DFT results

Interstitial Ar (Arᵢ) in tetragonal perovskite barium titanate was studied in DD-RSH-CAM (remark: the perfect host is probably unstable at 0 K; this charge state isn't settled), where its shortest Ar–O bond length, q = +3 equals 2.37 angstrom, its shortest Ar–O bond length, q = +2 equals 2.32 angstrom and its shortest Ar–O bond length, q = 0 equals 2.44 angstrom.